formula & symmetry & theory & remark & formation enthalpy [eV per atom] & experiment \\
\hline
Pd$_3$PtTe$_8$ & P$\bar{3}$m1, no. 164 & DFT (r2SCAN) & - & -0.36 & - \\
ordered In$_{0.4}$Al$_{0.6}$P$_{0.8}$Sb$_{0.2}$ & Cm, no. 8 & DFT (r2SCAN) & - & -0.50 & - \\
ordered Ta$_{0.75}$Nb$_{0.25}$PtSi & Pm, no. 6 & DFT-PBEsol & - & -0.80 & - \\
Nb2TiSe6 & C2/m & PET-OMat-S (machine-learned potential) & doubtful: it includes the strain energy of another functional's geometry & -0.90 & - \\
Ge$_3$Si$_2$C & Cm, no. 8 & DFT (r2SCAN) & - & 0.26 & - \\
copper indium telluride & I$\bar{4}$2d, no. 122 & DFT (r2SCAN) & - & -0.37 & formation enthalpy -107.1 kJ/mol \\
ordered BaNiSi$_{0.25}$Ge$_{1.75}$ & Cm, no. 8 & hybrid DFT (HSE06) & - & -0.43 & - \\
Bi$_3$SbS$_6$ & Cmc2$_1$, no. 36 & r²SCAN+D3(BJ) & doubtful: it includes the strain energy of another functional's geometry & -0.37 & - \\
SnCu$_2$Sr & R$\bar{3}$m, no. 166 & PET-MAD-S 1.6 (machine-learned potential) & - & -0.29 & - \\
orthorhombic SrAg$_2$TeS & Cmcm & DFT-PBEsol & - & -0.74 & - \\
Al$_3$ZnLa$_3$Si$_2$ & P$\bar{6}$2m, no. 189 & hybrid DFT (HSE06) & doubtful: it includes the strain energy of another functional's geometry & -0.61 & - \\
Ru$_2$TaGe & I4/mmm, no. 139 & PET-OMAD-S (machine-learned potential) & - & -0.38 & - \\